Simulation summary

formula & symmetry & system & theory & result \\
\hline
LaPt$_2$Zn$_3$ & P6/mmm, no. 191 & on the lattice of SrPt2Zn3 & DFT (PBEsol) & electronic DOS in a window of about ±0.2 eV centered on the Fermi energy 0.487 states/eV per atom; direction-averaged ω$_p$ 5.552 eV; basal-plane Drude plasma energy ħω_p 3.925 eV; unscreened plasma frequency along c 7.853 eV; direction-averaged ρλ 12.45 10⁻¹⁶ Ω m²; in-plane ρ$_0$ × λ (⊥ c) 21.39 10⁻¹⁶ Ω m² \\
Rb$_2$K$_3$NaO$_2$Te & Pmm2, no. 25 & - & RS-DDH & calculated band gap 2.66 eV \\
SnPbSi$_2$S$_6$ & P312, no. 149 & - & DFT-LDA & softest optical mode frequency at q = 0 (negative if unstable) 33.85 cm^-1 \\
LiHfPtIn & F$\bar{4}$3m, no. 216 & - & r²SCAN+rVV10 & m$_e$* 1.26 m_0 \\
CaY$_2$AlO & P4/mmm, no. 123 & - & HSE12s & electronic DOS in a window of about ±0.2 eV centered on the Fermi energy 0.352 states/eV per atom; polycrystalline shear modulus in the Voigt-Reuss-Hill approximation 58.06 GPa; Young's modulus E in the Hill approximation 139.7 GPa; elastic modulus C$_{11}$ 155.4 GPa; elastic modulus C$_{12}$ 53.06 GPa; elastic modulus C$_{13}$ 39.03 GPa \\
Cd$_3$Hg$_3$Se$_2$Te$_2$S$_2$ & Cm, no. 8 & - & r²SCAN+rVV10 & average volume per atom 29.3 Å³ per atom \\
delta-Pd$_2$Al$_3$ & - & +2% biaxial strain in the (11-20) plane & r2SCAN meta-GGA & electronic DOS in a window of about ±0.2 eV centered on the Fermi energy 0.221 states/eV per atom; mean in-plane normal stress in the tension-positive convention 4.773 GPa \\
FrCs$_3$Br$_4$Cl$_4$ & Amm2, no. 38 & - & r2SCAN meta-GGA & m$_e$* 1.38 m_0 \\